formula	symmetry	theory	heat of formation [eV per atom]
W3Te2Br2	R3	r²SCAN+D4	-0.12